{"compound": "ZrNbSb", "space_group": "I4/mmm", "method": "r2SCAN", "net magnetic moment [μB/atom]": 0.00}
{"compound": "MgAu2Ga", "space_group": "Fm-3m", "method": "r2SCAN", "net magnetic moment [μB/atom]": 0.00}
{"compound": "AcPdH3", "space_group": "Pm-3m", "method": "r2SCAN", "net magnetic moment [μB/atom]": 0.00}
{"compound": "Cs3RhClF5", "space_group": "Cm", "method": "r²SCAN+rVV10", "net magnetic moment [μB/atom]": 0.00}